Simulation summary

With PBE, we obtain for hcp Au in P63/mmc (+0.5% biaxial strain in the (11-20) plane) an energy relative to the unstrained cell of -0.289 meV/atom and a mean in-plane stress, positive in tension of -0.280 GPa. With PET-OMAD-S (machine-learned potential), we obtain for Hg2Zn2SeTe3 in Pm (+2% biaxial strain in the (001) plane, other dimensions held) an energy relative to the unstrained cell of 7.310 meV/atom and a mean in-plane stress, positive in tension of 1.899 GPa. With PET-OMAD-S (machine-learned potential), we obtain for ordered Hg0.5Zn0.5S0.5Se0.5 in R3m, no. 160 (under biaxial strain of +2% in the (0001) plane) an energy relative to the unstrained cell of 5.619 meV/atom and a mean in-plane stress, positive in tension of 1.878 GPa. Calculations on wurtzite zinc telluride ((0001) biaxial strain, ε_∥ = +2.4%, ε_⊥ = 0) with PET-OMat-S (machine-learned potential) yield an energy relative to the unstrained cell of 10.52 meV/atom and a mean in-plane stress, positive in tension of 2.281 GPa.